Q: What does TASK give for N-on-O substitutional defect near the amorphous HfO2/amorphous InGaZn4O7 heterointerface (4-coordinated site (all Hf) in amorphous HfO2, 5.5 Å away from interface 2) (remark: one site in one model; a metastable level in HSE06; the same calculation in HSE06 missed its lab check)?
A: The transition level above valence band of amorphous InGaZn4O7 (0/-1) is 0.73 eV.